Sr4Au4As3P (Imm2) (-1% biaxial strain in the (001) plane) was studied in MACE-MPA-0 (machine-learned potential), where its lowest optical phonon at the zone centre (negative if imaginary) equals 20.64 cm⁻¹.
ordered PbS0.25Se0.5Te0.25 (P4/mmm) (-0.5% biaxial strain in the (001) plane) was studied in PBEsol, where its lowest optical phonon at the zone centre (negative if imaginary) equals -31.42 cm⁻¹.
BeO (P42/mnm) was studied in r²SCAN+D3(BJ), where its lowest optical phonon at the zone centre (negative if imaginary) equals 185.8 cm⁻¹, its mean electronic relative permittivity equals 2.877, its long-wavelength refractive index (mean over directions) equals 1.696 and its birefringence (extraordinary less ordinary index) equals -0.014. In the lab, BeO (P63mc) shows an electronic permittivity of 2.95 (square of refractive index). In the lab, BeO (bromellite, P63mc) shows a refractive index of 1.728 (single crystal, birefringent) and a size of the birefringence of 0.015 (at 589 nm).
LiYAuGa (F-43m) was studied in r²SCAN, where its lowest optical phonon at the zone centre (negative if imaginary) equals 80.41 cm⁻¹.
Zr6Ti4AgPd (I4/mmm) was studied in PET-MAD-S 1.6 (machine-learned potential), where its lowest optical phonon at the zone centre (negative if imaginary) equals 53.14 cm⁻¹.
La4O (Pm-3m) was studied in PET-OMAD-S (machine-learned potential), where its lowest optical phonon at the zone centre (negative if imaginary) equals 37.87 cm⁻¹.
HgZn4Se4Te (Imm2) was studied in LDA, where its lowest optical phonon at the zone centre (negative if imaginary) equals 28.22 cm⁻¹.
ordered HfZr0.5Ti0.5N (Amm2) was studied in PET-MAD-S 1.6 (machine-learned potential), where its lowest optical phonon at the zone centre (negative if imaginary) equals 42.20 cm⁻¹.
Within PBEsol, CuSi2P3 (Imm2) (at 6 GPa) is found to have a lowest optical phonon at the zone centre (negative if imaginary) of 68.01 cm⁻¹, a mean lattice thermal conductivity at 300 K of 25.37 W/(m K) and a mean lattice thermal conductivity at 300 K with a single isotope of each element of 25.80 W/(m K).
Within PET-MAD-S 1.6 (machine-learned potential), SrGeF (R-3m) is found to have a lowest optical phonon at the zone centre (negative if imaginary) of 89.63 cm⁻¹.
Within PBEsol, Ta2SiP3 (P-4m2) is found to have a lowest optical phonon at the zone centre (negative if imaginary) of 112.3 cm⁻¹, a resistivity from phonons at 300 K (in the basal plane) of 29.07 μΩ cm and an electrons' mean free path at 300 K of 6.271 nm.
Ca3BAsO3 (P6_3/mmc) was studied in r²SCAN, where its lowest optical phonon at the zone centre (negative if imaginary) equals 84.28 cm⁻¹, its mean lattice thermal conductivity at 300 K equals 3.294 W/(m K), its lattice thermal conductivity across the c axis at 300 K equals 3.199 W/(m K), its lattice thermal conductivity along the c axis at 300 K equals 3.484 W/(m K) and its mean lattice thermal conductivity at 300 K with a single isotope of each element equals 3.331 W/(m K).
ZrS2 (R-3m) (at 0.5 GPa) was studied in PET-OMAD-S+D3(BJ) (machine-learned potential), where its lowest optical phonon at the zone centre (negative if imaginary) equals 167.0 cm⁻¹.
ordered Rb0.5Na0.5TaO3 (Fm-3m) was studied in PBEsol, where its lowest optical phonon at the zone centre (negative if imaginary) equals -28.95 cm⁻¹, its mean electronic relative permittivity equals 5.545, its long-wavelength refractive index (mean over directions) equals 2.355 and its birefringence (extraordinary less ordinary index) equals 0.000.
Ta4Cr3 (P6/mmm) (+2.4% uniaxial strain along [0001]) was studied in PET-OMat-S (machine-learned potential), where its lowest optical phonon at the zone centre (negative if imaginary) equals 87.55 cm⁻¹.
ordered Cs0.5Rb0.5LiSe (P4mm) was studied in r²SCAN+D3(BJ)-ATM, where its lowest optical phonon at the zone centre (negative if imaginary) equals 61.66 cm⁻¹, its mean electronic relative permittivity equals 3.938, its long-wavelength refractive index (mean over directions) equals 1.985 and its birefringence (extraordinary less ordinary index) equals -0.050.
Sn4Ge7Si (P3m1) (-3% biaxial strain in the (0001) plane) was studied in r²SCAN, where its lowest optical phonon at the zone centre (negative if imaginary) equals 26.31 cm⁻¹.
Within PBEsol, Au2ZnGeS4 (I-42m) (on the lattice of Ag2ZnGeS4) is found to have a lowest optical phonon at the zone centre (negative if imaginary) of -43.46 cm⁻¹.
HfTiC (Pmn2_1) was studied in PET-OMat-S (machine-learned potential), where its lowest optical phonon at the zone centre (negative if imaginary) equals 65.29 cm⁻¹.
Within HSE06, HfTiNbZn (P4mm) is found to have a lowest optical phonon at the zone centre (negative if imaginary) of 115.2 cm⁻¹.
Nb3B4 (Immm) (-2.4% biaxial strain in the (100) plane) was studied in HSE06, where its lowest optical phonon at the zone centre (negative if imaginary) equals 204.4 cm⁻¹.
Within r²SCAN, Fe2NiRu5 (I4/mmm) is found to have a lowest optical phonon at the zone centre (negative if imaginary) of 97.91 cm⁻¹.
SrAgSn (Imm2) was studied in PBEsol, where its lowest optical phonon at the zone centre (negative if imaginary) equals 51.06 cm⁻¹, its electron-phonon coupling constant λ equals 0.330 and its electrons' mean free path at 300 K equals 8.904 nm.
ordered In0.25Ga0.75P (Pm) (at 3 GPa) was studied in PBE0, where its lowest optical phonon at the zone centre (negative if imaginary) equals 60.21 cm⁻¹.
Zr2In2N (R-3m) was studied in PBEsol, where its lowest optical phonon at the zone centre (negative if imaginary) equals 53.04 cm⁻¹.
Within r²SCAN, CrPt4 (I4/m) (remark: not the ground state) is found to have a lowest optical phonon at the zone centre (negative if imaginary) of 76.84 cm⁻¹.
Within r²SCAN, Hf2CuRh (P4/mmm) is found to have a lowest optical phonon at the zone centre (negative if imaginary) of 78.67 cm⁻¹.
Within PET-MAD-S 1.6 (machine-learned potential), In3Ga2N5 (Imm2) is found to have a lowest optical phonon at the zone centre (negative if imaginary) of 83.16 cm⁻¹, a mean lattice thermal conductivity at 300 K of 57.46 W/(m K) and a mean lattice thermal conductivity at 300 K with a single isotope of each element of 59.49 W/(m K).
Within r²SCAN, ordered Cd0.75Hg0.25SbAs (R3m) is found to have a lowest optical phonon at the zone centre (negative if imaginary) of 34.84 cm⁻¹.
Within EAM (force field), Pd3Al (P6_3/mmc) is found to have a lowest optical phonon at the zone centre (negative if imaginary) of 72.14 cm⁻¹.
rock-salt TaC (Fm-3m) (-0.5% biaxial strain in the (110) plane) was studied in AM05, where its lowest optical phonon at the zone centre (negative if imaginary) equals 571.2 cm⁻¹.
K2Ba2BiSb (P-4m2) (-2.25% biaxial strain in the (100) plane) was studied in r²SCAN+D3(BJ)-ATM, where its lowest optical phonon at the zone centre (negative if imaginary) equals 29.31 cm⁻¹, its mean electronic relative permittivity equals 5.811 and its long-wavelength refractive index (mean over directions) equals 2.411.